Computed values

We ran PBE on trigonal W2TaCN2 (P3m1, #156) (at 2 GPa) and found that its DOS near E_F (about ±0.4 eV) is 0.499 states/eV per atom.
When TiTaNbC3 (Pm) (+3% shear strain between [001] and [100]) is calculated with PBEsol, the DOS near E_F (about ±0.4 eV) is 0.320 states/eV per atom, the energy relative to the unstrained structure is 7.636 meV/atom and the shear component of the stress tensor is 7.561 GPa.